Computed values

LuNbO3 [P21] / r²SCAN / volume: 12.2 Å^3/atom
Fe2SBr2 [Cmcm] / r2SCAN+U+rVV10 / volume: 26.2 Å^3/atom
Ni2WO5 [#2] / r2SCAN+rVV10 / volumetric mass density: 7.70 g/cm^3 / decomposition energy ΔE_d (compound minus competing phases): 42 meV atom⁻¹ / cohesive energy (E_coh): 5.84 eV per atom
Ag2PdAl [#99] / r²SCAN / net magnetization: 0.00 μB per atom